Simulation summary

1. Sr$_2$IrPtSi$_2$ (P$\bar{4}$m2), strained +3.6% in shear between [100] and [001]: mBEEF density of states within about 0.2 eV of the Fermi level 0.275 states/eV per atom, energy relative to the unstrained cell 1.798 meV/atom, shear stress 0.645 GPa